According to time-dependent r2SCAN, NbO(AsO4) (space group Pnma) has a TDDFT principal electron energy-loss peak position of 21.5 eV.
At the time-dependent LDA level, CsCl-type IrGa shows a TDDFT principal electron energy-loss peak position of 24.2 eV.
According to time-dependent r2SCAN, Al5Se8 (space group F-43m) has a TDDFT principal electron energy-loss peak position of 18.5 eV.
According to time-dependent r2SCAN, ZrMnSi2 (space group Immm) has a TDDFT principal electron energy-loss peak position of 19.6 eV.
According to time-dependent r2SCAN, Mg5Al2Te8 (space group I-4m2) has a TDDFT principal electron energy-loss peak position of 14.0 eV.
According to time-dependent r2SCAN, Lu6WO12 (space group R-3) has a TDDFT principal electron energy-loss peak position of 17.1 eV.
At the time-dependent r2SCAN level, Ba7Ir6O19 (space group C2/m) shows a TDDFT principal electron energy-loss peak position of 28.5 eV.
According to time-dependent r2SCAN, EuIr2Si2 (space group I4/mmm) has a TDDFT principal electron energy-loss peak position of 20.6 eV.
At the time-dependent r2SCAN level, Co6Ge2B (space group Amm2) shows a TDDFT principal electron energy-loss peak position of 23.0 eV.
According to time-dependent LDA, Ti5Si3 (space group P63/mcm) has a TDDFT principal electron energy-loss peak position of 18.6 eV.
At the time-dependent r2SCAN level, HfPt5P (space group P4/mmm) shows a TDDFT principal electron energy-loss peak position of 27.2 eV.
According to time-dependent r2SCAN, TiMoC2 (space group R-3m) has a TDDFT principal electron energy-loss peak position of 25.3 eV.
At the time-dependent r2SCAN level, CaAgZn (space group C2/m) shows a TDDFT principal electron energy-loss peak position of 11.7 eV.
At the time-dependent r2SCAN level, EuRhIn2 (space group Cmcm) shows a TDDFT principal electron energy-loss peak position of 13.0 eV.
According to time-dependent r2SCAN, YRh3Si2 (space group Imma) has a TDDFT principal electron energy-loss peak position of 20.1 eV.
According to time-dependent r2SCAN, GdMoO4Br (space group P-1) has a TDDFT principal electron energy-loss peak position of 18.4 eV.